DFT-PBEsol gives BaCrO₄ (space group I4₁/a) (-1.5% uniaxial strain along [100], other dimensions held) (remark: doubtful) a hole effective mass (harmonic mean over directions) of 2.192 m_e.